Calculated properties

| Compound | Space group | Case | Functional | Median free path (heat carriers) [nm] | Median speed (heat carriers) [km/s] | Median lifetime (heat carriers) [ps] |
|---|---|---|---|---|---|---|
| Cd$_{4}$TeSe$_{3}$ | Pmm2 | T = 300 K | r²SCAN+rVV10 | 98 | 1.7 | 54 |